An O atom (neighbours Ga at 1.87 Å (which has 4 O), In at 2.09 Å (6 O), In at 2.12 Å (5 O)) in amorphous InGaZnO4 of low density (4.75 g/cm³) (defect-free, quenched sample 5, 1 eV broadening, energy scale calibrated to ZnO's measured peak) was studied in LAK with a full core hole on r2SCAN geometries (remark: such values missed their lab check; a learned potential made the glass), where its O K-edge onset energy (σ = 0.25 Mb) equals 531.50 eV, its O K-edge XAS centroid (528–548 eV) equals 538.45 eV, its O K-edge XAS peak position (1st of 3 peaks) equals 533.0 eV, its E_peak (O K-edge XAS, 2nd of 3 peaks) equals 535.8 eV and its energy of the 3rd of 3 peaks in the O K-edge XAS spectrum equals 538.1 eV.

Within LAK with a full core hole on r2SCAN geometries, an O atom (neighbours Ga at 1.84 Å (which has 5 O), Ga at 1.93 Å (6 O), Zn at 2.05 Å (4 O), Zn at 2.11 Å (4 O)) in amorphous Ga-Zn oxide (Ga:Zn = 1:2) (defect-free, quenched sample 5, 1 eV broadening, energy scale calibrated to ZnO's measured peak) (remark: such values missed their lab check; a learned potential made the glass) is found to have an O K-edge onset energy (σ = 0.25 Mb) of 532.40 eV, an O K-edge XAS centroid (528–548 eV) of 539.34 eV, an O K-edge XAS peak position (1st of 4 peaks) of 534.6 eV, an E_peak (O K-edge XAS, 2nd of 4 peaks) of 539.3 eV, an energy of the 3rd of 4 peaks in the O K-edge XAS spectrum of 542.2 eV and a photon energy of the 4th of 4 absorption maxima at the oxygen K edge of 546.0 eV.

An O atom (of a hydroxyl; neighbours Ga at 2.03 Å (which has 5 O), In at 2.22 Å (6 O), In at 2.23 Å (5 O); H at 0.963 Å; 0.96 Å from the defect) at interstitial H (charge +1; as a hydroxyl; nearest metals Zn at 2.4 Å, Ga at 2.5 Å, Ga at 2.5 Å, In at 2.7 Å and In at 2.8 Å) in amorphous phase of In-Ga-Zn-O with 1:4:1 cation stoichiometry (broadened by 1 eV, energy scale aligned to the experimental peak of ZnO) was studied in LAK with a full core hole on r2SCAN geometries (remark: such values missed their lab check; a learned potential made the glass), where its O K-edge onset energy (σ = 0.25 Mb) equals 533.78 eV, its O K-edge XAS centroid (528–548 eV) equals 539.82 eV, its O K-edge XAS peak position (1st of 2 peaks) equals 535.2 eV and its E_peak (O K-edge XAS, 2nd of 2 peaks) equals 543.7 eV.

A hydroxyl's O at interstitial H (charge +1) in amorphous gallium zinc oxide with an atomic Ga:Zn ratio of 5:1 was studied in LAK with a full core hole on r2SCAN geometries (remark: such values missed their lab check; a learned potential made the glass; some sites include a lasting rearrangement of the glass), where its average O K-edge NEXAFS onset energy (4 sites each bonded to 1 Ga and 1 Zn, 0.25 Mb cross-section criterion, 1 eV broadening, aligned using the experimental ZnO peak) equals 533.73 eV, its center of gravity of the O K-edge absorption from 528 to 548 eV (mean of 33 sites, 1 eV broadening, energy scale calibrated to the measured ZnO peak) equals 539.68 eV, its lowest O K-edge XAS centroid among 33 sites (528–548 eV window, 1 eV broadening, aligned to the experimental peak of ZnO) equals 539.09 eV, its highest O K-edge XAS centroid among 33 sites (528–548 eV window, 1 eV broadening, aligned to the experimental peak of ZnO) equals 540.17 eV, its 1-sigma spread of the intensity-weighted mean energy of the O K-edge absorption over 33 sites equals 0.30 eV and its O K-edge XAS centroid (528–548 eV, 1 eV broadening, calibrated to the measured ZnO peak, averaged over the 24 O sites bonded to 2 Ga) equals 539.76 eV.

An O atom (neighbours Zn at 1.91 Å (which has 4 O), Zn at 2.00 Å (5 O), In at 2.11 Å (6 O), Zn at 2.40 Å (5 O)) in amorphous indium zinc oxide with an atomic In:Zn ratio of 1:2 (sample 3, generated by quenching, no defect introduced, smeared by 1 eV, energy axis anchored to the peak position measured for ZnO) was studied in LAK with a full core hole on r2SCAN geometries (remark: such values missed their lab check; a learned potential made the glass), where its O K-edge onset energy (σ = 0.25 Mb) equals 531.83 eV, its O K-edge XAS centroid (528–548 eV) equals 538.28 eV, its O K-edge XAS peak position (1st of 2 peaks) equals 534.2 eV and its E_peak (O K-edge XAS, 2nd of 2 peaks) equals 539.5 eV.